{"formula": "aluminium nitride (AlN)", "case": "Zr_Al-V_N pair, charge 0, spin 1, about Cs symmetry, nucleus: Al with 3 N at 1.90 to 1.92 Å, 2.93 Å from the atom with the most spin, mean of 2 alike", "xc": "PBEsol on HSE06 geometries", "remark": "the isotropic part lacks core polarization", "²⁷Al Fermi contact coupling A_iso [MHz]": 84.0, "²⁷Al dipolar hyperfine coupling b (A_∥ = a_iso + 2b) [MHz]": 7.11}